tetragonal ordered RbCl0.8I0.2(100) slab [I4/mmm], 9.6-Å-thick slab by SG4 -> computed smallest valence-to-conduction band gap at the same k-point 3.249 eV